Calculations on the reaction O-H* + MoO2Cl2 → O-MoO2Cl* + HCl at a full inhibitor layer of butanethiol (bound by BuSH + OH* → C4H9S* + H2O; 3.8 per nm²), less one molecule per cell, on hydroxyl-covered (-111) face of monoclinic-phase HfO2 with 2.3 singly coordinated and 2.3 bridging OH species per nm² (simulation cell cross-section 1.31 nm²) with optB88-vdW//r2SCAN+rVV10 (remark: not checked against measurements; from a constrained structure, not a true saddle) yield a transition-state energy relative to the separated reactants of -0.81 eV, an energy barrier with respect to the adsorbed state of 1.05 eV and a transition-state destabilization by the inhibitor (positive if raised), inhibited minus uninhibited surface at their respective best sites of 0.87 eV.